Al5 Nb1 Ni1 Ru5 (I-4m2, no. 119), neutral Al-site vacancy (site 2 of 3), 24-atom supercell by r2SCAN meta-GGA -> average displacement of first-nearest-neighbor atoms away from the defect site -0.038 angstrom, maximum host-atom displacement Δr_max 0.088 angstrom
tetragonal Sr2FeReO6 (100), 5.5 Å thick layer by r2SCAN meta-GGA -> net spin moment 0.50 μB/atom
Ge1 Pd1 Ti1 (11-20) (P63mc, no. 186), 4.2 Å thick layer by DFT (PBEsol) -> DOS within ~0.2 eV of EF 0.900 states/eV per atom
Al1 Au1 Ca1 (100) (P4/nmm, no. 129), 10.7 Å thick layer by r2SCAN meta-GGA -> mean distance to the closest neighbouring atom 2.764 angstrom, vertical distance between the film's topmost and bottommost nuclei 8.751 angstrom, shortest interatomic contact 2.539 angstrom
Cd1 Cu2 In2 Se5 (Cm, no. 8) by SevenNet-l3i5 (machine-learned potential) (remark: without LO-TO splitting) -> ω_max(Γ) 209 cm^-1
Fe1 Ga1 Mn1 Ni1 (F-43m, no. 216) by DFT (PBEsol) (remark: without LO-TO splitting) -> ω_max(Γ) 262 cm^-1
Co4 Nb1 Ni1 (F-43m, no. 216), Ta atom occupying a Nb lattice site, 1 in every 4 substituted by mBEEF -> DOS within ~0.4 eV of EF 0.942 states/eV per atom, spin polarisation near the Fermi level -53.76 %, total spin moment per cell 22.96 Bohr magnetons, maximum spin magnetic moment on a single atom 1.621 Bohr magnetons
Br6 Cd1 Cs1 Y1 (P312, no. 149) by SOGGA -> computed direct gap Eg,dir 3.259 eV
Re1 S4 W1 (P-1, no. 2), 2D form, 2-layer-thick film by r2SCAN+D3(BJ) -> E_vac − E_VBM 5.90 eV
Hg2 O1 Rb4 (010) (C2/m, no. 12), 6.3 Å thick layer by HSE06 hybrid DFT -> DOS within ~0.2 eV of EF 0.519 states/eV per atom
Ge1 Pd7 (Fm-3m, no. 225), neutral Ge-site vacancy, 32-atom supercell by DFT (PBEsol) -> DOS within ~0.4 eV of EF 1.212 states/eV per atom
Pd2 W1 (Immm, no. 71) by PET-OMat-S (machine-learned potential) -> heat of formation -0.09 eV atom⁻¹